Computed values

formula, space group, case, method, result
RbAgSb2, Cmcm, spin polarisation off, r²SCAN+rVV10, volume 31 Å^3/atom
Y5Ni2Bi, I4/mcm, -, DFT (r2SCAN), elastic shear modulus 22 GPa; elastic modulus (E) 59 GPa
TiSnS3, Pnma, -, r²SCAN+rVV10, E_f -1.1 eV atom⁻¹
Bi3Te2S2, R-3m, -, r²SCAN+rVV10, E_f -0.3 eV atom⁻¹
V3Si2O8, Cmce, -, r²SCAN+rVV10, volume 10 Å^3/atom
Ba3Sr2Ta4O15, P-3m1, -, DFT (r2SCAN), calculated density 7.72 g/cm³; E_compound − E_competing phases 24 meV per atom; E_coh 6.80 eV atom⁻¹
HfZr2N4, Pnma, -, hybrid DFT (HSE06), calculated band-gap energy 2.0 eV
Y4AgTe, Pnma, -, hybrid DFT (HSE06), calculated band-gap energy 0.0 eV